Calculated properties

* a-GeSe2, one HF molecule, at one cell's bottleneck, in a ring of 10 Ge and 10 Se atoms, centred 2.55 Å from the nearest atom of the undisturbed glass, closest contact H to Se 2.11 Å: transition-state theory on r²SCAN+rVV10 (remark: not checked against measurements; a learned potential made the glass; uncertain by an order of magnitude or more; a real film may be far more permeable) log10 of that cell's dilute-gas permeability in mol/(m s Pa) at 200 °C -15.0, log10 of that cell's dilute-gas permeability in mol/(m s Pa) at 400 °C -14.9
* a-GeS2, one CO2 molecule: transition-state theory on r²SCAN+rVV10 (remark: not checked against measurements; a learned potential made the glass; uncertain by an order of magnitude or more; a real film may be far more permeable; in some cells the barrier is only a lower bound for its path) common logarithm of the infinite-dilution permeability in mol m⁻¹ s⁻¹ Pa⁻¹ at T = 200 °C (median of 5 supercells) -18.9, common logarithm of the infinite-dilution permeability in mol m⁻¹ s⁻¹ Pa⁻¹ at T = 400 °C (median of 5 supercells) -17.8